DFT (PBE) predicts that C-site As (As_{C}) (next to 4 Si) in NbSiC2 [P3m1, #156] (1 out of 16) has a substitution energy of 1.29 eV.